Calculated properties

An O atom (bonded to 2 Ga and 1 Zn; to 1 In, 1 Ga and 1 Zn without the defect; 3.59 Å from the defect) at an O vacancy (charge 0; the missing O was bonded to 1 In and 2 Ga; nearest metals Ga at 1.9 Å, In at 2.2 Å, Ga at 3.0 Å, In at 3.0 Å and Zn at 3.5 Å) in amorphous InGaZnO4 was studied in DFT-r2SCAN (remark: not checked against measurements; a learned potential made the glass; includes a lasting rearrangement of the glass; with the core hole its sign may differ), where its O 1s BE shift (initial state only) vs. mean O BE of the defect-free film equals 0.16 eV and its initial-state ΔBE(O 1s) vs. the same atom without the defect equals 0.31 eV.